optB86b-vdW run on Be₂PdBr₄Cl₂ in C2/m finished: interchain Eb = 131 meV/Å, energy of the isolated chain relative to the most stable bulk phase = 151 meV/Å
rev-vdW-DF2 run on AuPSe₄ in P1̄ finished: interchain Eb = 127 meV/Å, energy of the isolated chain relative to the most stable bulk phase = 160 meV/Å
optB86b-vdW run on SbBrCl6 in C2/m finished: interchain Eb = 122 meV/Å, energy of the isolated chain relative to the most stable bulk phase = 149 meV/Å